Simulation summary

At the PBEsol level, silver at the magnesium position (next to 2 Cu, 2 La and 8 Mg) in CuLaMg4 (P-62m, hexagonal) (1 in 24) shows a D(E) averaged from about 0.4 eV below to about 0.4 eV above EF of 0.660 states/eV per atom.